Simulation summary

Task: estimate the HSE06 on r2SCAN geometries result for a Ga atom (bonded to 4 O; 3.95 Å from the defect) at an O vacancy (charge +2; the missing O was bonded to 2 In, 1 Ga and 1 Zn; nearest metals In at 2.3 Å, Zn at 2.4 Å, In at 2.4 Å, Ga at 2.7 Å and Zn at 3.2 Å) in a-InGaZnO₄ (cooling rate 3 K/ps) (remark: such values missed their lab check; a learned potential made the glass).
Answer: quadrupole coupling C_Q of ⁷¹Ga -23.1 MHz

Task: estimate the transition-state theory on rev-vdW-DF2//r2SCAN+rVV10 (no better than guessing on published processes) result for the initial uptake of (cyclopentadienyl)tris(dimethylamido)hafnium after the inhibitor butyl(dimethylamino)dimethylsilane (100 Pa; a full layer wherever it stays) on clean (111) surface of copper in comparison with amorphous SiO₂ bearing 4.1 OH per square nanometer (precursor gas at 10 Pa) (remark: this method missed its lab check on sticking probabilities; first steps on ideal surfaces, not a film's selectivity; one patch of a glass that a learned potential made; the slab has a lower form; this approach missed its lab check on selectivity; uptake on Cu(111) is rough; uptake on SiO2 is rough).
Answer: log10 of the uptake rate on Cu(111) over that on SiO2 (150 °C) 12.5, log10 of the uptake rate on Cu(111) over that on SiO2 (250 °C) 10.4 and log10 of the uptake rate on Cu(111) over that on SiO2 (350 °C) 8.9

Q: What does LDA on PBEsol geometries give for antisite disorder in Al3Ir (space group P63/mmc) (long-range order parameter 0.75, where 1 is ordered and 0 random) (remark: the perfect host distorts too; the lattice partly rebuilt itself on relaxing)?
A: The density of states at the Fermi level is 0.25 states/(eV atom) and the energy above the perfect crystal is 0.125 eV/atom.

Q: What does harmonic transition-state theory on RPBE//rev-vdW-DF2 give for the reaction SiCl2F* → SiCl2* + F* on Si-terminated PtSi(011) (axes b < a < c)?
A: The log10 of the forward rate constant in s⁻¹ (200 °C) is 2.8, the log10 of the forward rate constant in s⁻¹ (300 °C) is 4.5, the log10 of the forward rate constant in s⁻¹ (400 °C) is 5.7 and the log10 of the backward rate constant in s⁻¹ (300 °C, per site at unit coverages) is 3.8.

Q: What does PBEsol ΔSCF on r2SCAN+rVV10 geometries give for a surface Hf atom (bonded to 6 O, and to O of the adsorbate; 2.0 Å below the adsorbate-free surface's top heavy atom) beside the adsorbed product of the step O-HfI3* + H2O → O-HfI2(OH)* + HI (earlier: HfI4 binds at O-H and loses I as HI) on hydroxylated monoclinic HfO2(-111), with 2.3 terminal OH and 2.3 bridging OH per nm² (coverage 0.76 per nm²) (remark: its lab check passed, but had no case like this; its calibration, in a metal, may not carry over; the product may have lower forms; less sure for a transition metal in a compound)?
A: The core-level Hf 4f7/2 binding energy (from the vacuum level of the adsorbate-free surface, calibrated to one measured line) is 21.04 eV.

Q: What does PBEsol on r2SCAN geometries give for a recoiling O atom in MgO (space group Fm-3m) (bonded to 6 Mg, 184-atom cell at 0 K, kicked about 3° off [100], 3° from pointing at a bonded neighbour, on a line that passes 0.1 Å from the Mg atom 2.1 Å ahead, one trajectory after a recoil of 106 eV) (remark: not checked against measurements)?
A: The energy stored in the relaxed damage is 9.74 eV.

Task: estimate the r2SCAN ΔSCF on r2SCAN+rVV10 geometries result for a C atom (in a molecule with no bond to the surface; bonded to 2 H, N and C; one of 4 alike) of intact adsorbed Zr(NEtMe)4 on CH₃-terminated amorphous SiO₂ (4.1 Si-CH₃ nm⁻²) (adsorbate coverage of 0.69 per nm²) (remark: its lab check passed, but had no case like this; one small patch, and a learned potential made the glass).
Answer: core-level C 1s binding energy (from the vacuum level of the adsorbate-free surface, calibrated to one measured line) 290.02 eV

Q: What does ωB97M-V//ωB97X-D3(BJ) give for gaseous TaF(NH2) (name: amidofluorotantalum) (remark: not checked against measurements; a ground state's spin is unsure)?
A: The vertical ionization energy is 7.52 eV, the adiabatic ionization energy is 7.33 eV, the vertical electron affinity is 0.56 eV, the adiabatic electron affinity is 0.70 eV and the anion vertical detachment energy is 1.16 eV.

Task: estimate the scalar-relativistic r2SCAN result for an isolated Al⁰–Pd⁰ atom pair (lowest-lying state found, taken as positive with the positive pole at Pd).
Answer: dipole moment (1.1 Å apart) -1.08 D, dipole moment (1.2 Å apart) -1.32 D, dipole moment (1.3 Å apart) -1.23 D, dipole moment (1.4 Å apart) -1.03 D, dipole moment (1.5 Å apart) -0.83 D and dipole moment (1.6 Å apart) -0.64 D

Q: What does LDA on PBEsol geometries give for chemical (antisite) disorder in Al₅Mo intermetallic (space group #167) (long-range atomic order -0.01, ordered limit 1, random limit 0) (remark: a cell changed shape, which a film might not allow)?
A: The density of states at the Fermi level is 0.49 states/(eV atom) and the energy above the perfect crystal is 0.158 eV/atom.

Task: estimate the r2SCAN+rVV10 result for a free-standing Hf₀.₅Zr₀.₅O₂ slab (parent phase: antipolar orthorhombic Pbca, orientation: (210), cation layers: 5) (orientation given in the axes of a 10.0 × 5.2 × 5.1 Å cell, Hf planes alternating with Zr planes, both faces clean) (remark: not checked against measurements).
Answer: surface energy (mean of both faces) 2.05 J/m², energy relative to the bulk monoclinic (P21/c) phase 960.8 meV per cation, energy of the crystal that it was cut from relative to the bulk monoclinic (P21/c) phase 22.0 meV per cation and magnitude of the difference between its faces' vacuum levels 0.20 eV

Task: estimate the r2SCAN on HSE06 geometries result for the point defect Fe_{Si} in β-trisilicon tetranitride (charge +1, spin 5/2, about Cs symmetry, nucleus: Si with 4 N at 1.72 to 1.74 Å, 3.03 Å from the atom with the most spin, mean of 4 alike) (remark: a state with opposed spins is lower; not HSE06's ground state; the isotropic part lacks core polarization).
Answer: isotropic ²⁹Si hyperfine coupling a -3.40 MHz and axial ²⁹Si hyperfine coupling b (A∥ = a + 2b) -0.60 MHz

Q: What does r2SCAN ΔSCF give for a Ga atom (with a share of the trapped electrons; neighbours O at 1.84, 1.84 and 1.94 Å; nearest metal In at 2.70 Å; 3.44 Å from the defect) at interstitial H (charge -1; as a hydroxyl; nearest metals In at 2.6 Å, In at 2.8 Å, Ga at 2.9 Å, Ga at 3.0 Å and Ga at 3.4 Å) in amorphous In-Ga oxide (In:Ga = 1:2) (remark: not checked against measurements; a learned potential made the glass; metals trap two of the electrons, and in HSE06 such forms are almost never as stable as charge +1; without the cell's charged background, about 0.2 eV higher per unit of positive charge)?
A: The core-level Ga 2p binding-energy shift (relative to its element's mean in the defect-free film) is -0.41 eV.

Task: estimate the LC-ωPBE-D3(BJ)/SMD//B3LYP-D4 result for the aqueous reaction with reactants Si(NH₂)₃(NHSiF₃) and H₂O and products SiF₃(NH₂) and Si(OH)(NH₂)₃ (1 M undissociated species in pure water, implicit solvent only) (remark: checked against only a few measurements).
Answer: Gibbs energy of reaction at 25 °C -35.6 kJ/mol

Q: What does PBEsol ΔSCF on r2SCAN+rVV10 geometries give for a surface Al atom (bonded to 6 Ni and 3 Al, and to Cl of the adsorbate; 0.2 Å above the adsorbate-free surface's top heavy atom; one of 4 alike) beside reacted SnCl4 (split into Cl3Sn (on Al and Ni) and Cl (on Al and Ni)) on bare, unpassivated (110) NiAl (adsorbate coverage of 1.08 per nm²) (remark: its lab check passed, but had no case like this; other products may be lower)?
A: The core-level Al 2p3/2 binding-energy shift (relative to the substrate's own line) is 0.37 eV.

Q: What does r2SCAN+rVV10 give for Bi(OtBu)3 adsorbed on bare Cu(111) (molecularly adsorbed at 0.67 per nm²)?
A: The shortest bond from adsorbate Bi to surface Cu is 2.53 Å, the shortest bond from adsorbate O to surface Cu is 2.02 Å and the largest change in Bi-O bond length on adsorption is 0.266 Å.